Computed values

When the (02-21) surface plane of trigonal Tl2Cd3Te4 [P-3m1] is calculated with r2SCAN+rVV10, the specific surface energy is 0.3 J/m².
We ran DFT-r2SCAN on the (001) surface of Cs2Se2O7 [C2/c] and found that its specific surface energy is 0.2 J/m².
When the (100) surface plane of tetragonal Fe2GeO5 [P42/mbc] is calculated with DFT-r2SCAN (remark: may be polar), the specific surface energy is 1.1 J/m².
When the (010) surface plane of monoclinic Y2Zr2O7 [Cm] is calculated with DFT-r2SCAN, the specific surface energy is 1.1 J/m².
When the (201) surface plane of orthorhombic Mn3FeB2 [Fmm2] is calculated with DFT-r2SCAN, the specific surface energy is 2.8 J/m².
When the (120) surface plane of orthorhombic MgZnSe2 [Pna21] is calculated with DFT-r2SCAN, the specific surface energy is 0.4 J/m².
When the (100) surface of Rb3OI [Pm-3m] is calculated with DFT-r2SCAN, the specific surface energy is 0.2 J/m².
When the (11-21) surface of Nb6Mn6ZnGaSi4 [P3] is calculated with DFT-r2SCAN, the specific surface energy is 2.4 J/m².
We ran r2SCAN+U on the (011) surface plane of orthorhombic Mg4NiMn3O8 [C222] and found that its specific surface energy is 0.9 J/m².
We ran DFT-r2SCAN on the (010) surface plane of orthorhombic CoPd5Ge3 [Amm2] and found that its specific surface energy is 1.3 J/m².
We ran DFT-r2SCAN on the (11-22) surface plane of hexagonal VCr2P3 [P63/mcm] and found that its specific surface energy is 1.5 J/m².
When the (01-1) surface plane of triclinic V12Cu3Ga4AlN4 [P1] is calculated with DFT-r2SCAN, the specific surface energy is 2.5 J/m².
We ran r2SCAN+rVV10 on the (110) surface of LaSbS [P21/m] and found that its specific surface energy is 0.8 J/m².
When the (001) surface plane of tetragonal Cu2RhIrRe2S8 [I-42m] is calculated with DFT-r2SCAN (remark: may be polar), the specific surface energy is 0.9 J/m².
When the (10-14) surface plane of rhombohedral Zn2AuInO4 [R3m] is calculated with DFT-r2SCAN (remark: may be polar), the specific surface energy is 1.2 J/m².
We ran DFT-r2SCAN on the (101) surface plane of tetragonal LiCa2NiN2 [P42/mnm] (remark: may be polar) and found that its specific surface energy is 1.1 J/m².
We ran DFT-r2SCAN on the (112) surface plane of monoclinic Mo6Co5Si7 [C2/m] (no spin) and found that its specific surface energy is 2.6 J/m².
When the (321) surface of W4Tc [I4/m] is calculated with DFT-r2SCAN, the specific surface energy is 3.6 J/m².
We ran r2SCAN+rVV10 on the (01-12) surface plane of trigonal Mg6Sb3As [P3m1] and found that its specific surface energy is 0.5 J/m².
When the (112) surface plane of tetragonal CrS2 [I-42d] is calculated with r2SCAN+rVV10, the specific surface energy is 0.2 J/m².
When the (331) surface plane of cubic LiHfNiAl [F-43m] (no spin) is calculated with DFT-r2SCAN (remark: may be polar), the specific surface energy is 1.9 J/m².
We ran DFT-r2SCAN on the (100) surface plane of tetragonal HfPd6Ga [P4/mmm] and found that its specific surface energy is 1.6 J/m².
We ran DFT-r2SCAN on the (001) surface plane of monoclinic Ca2SiO4 [Pc] and found that its specific surface energy is 0.6 J/m².
We ran DFT-r2SCAN on the (11-22) surface plane of hexagonal Nb2Mn3Be [P63/mmc] and found that its specific surface energy is 2.4 J/m².
We ran r2SCAN+rVV10 on the (021) surface plane of orthorhombic CoO2H [Pbcn] (no spin) and found that its specific surface energy is 2.0 J/m².
We ran DFT-r2SCAN on the (10-14) surface of Ta3O [R-3c] and found that its specific surface energy is 2.2 J/m².
When the (121) surface plane of orthorhombic Ni2CrS4 [Imma] is calculated with DFT-r2SCAN, the specific surface energy is 0.8 J/m².
We ran DFT-r2SCAN on the (110) surface of Cs2KScF6 [Fm-3m] and found that its specific surface energy is 0.4 J/m².
We ran DFT-r2SCAN on the (100) surface plane of tetragonal Cs2PbZnO4 [I-4] and found that its specific surface energy is 0.4 J/m².
We ran DFT-r2SCAN on the (101) surface plane of tetragonal NaSrP [P4/nmm] and found that its specific surface energy is 0.7 J/m².
We ran DFT-r2SCAN on the (010) surface of Fe6SiB [P21/m] and found that its specific surface energy is 2.2 J/m².
We ran DFT-r2SCAN on the (110) surface plane of tetragonal Fe5B3 [I4/mcm] and found that its specific surface energy is 2.8 J/m².